Computed values

Tl3SI [R3c] | r²SCAN+rVV10 | net spin moment 0.0 μ_B/atom
K2Tl2SiTe4 [C2/c] | r²SCAN+rVV10 | net spin moment 0.0 μ_B/atom
FeAlO3 [R3c] | r²SCAN+U | net spin moment 0.0 μ_B/atom [observed: FeAlO3 (orthorhombic, Pna21): saturation moment per atom 0.08 μB (powder, approximate, spontaneous magnetization per Fe)]
KCaI2Br [Cmcm] | r²SCAN+rVV10 | net spin moment 0.0 μ_B/atom